DFT results

We ran LDA on r2SCAN+rVV10 geometries on an unsupported (100) thin film of brookite-phase TiO$_2$ with 6 cation layers (indexed on a 9.2 × 5.4 × 5.1 Å cell, at +2% biaxial strain, bare) (remark: not checked against measurements; these methods wrongly put other TiO2 phases below rutile) and found that its energy relative to the bulk rutile (P42/mnm) phase without strain is 323.3 meV per cation and its energy of the equally strained crystal that it was cut from relative to the bulk rutile (P42/mnm) phase without strain is 9.7 meV per cation.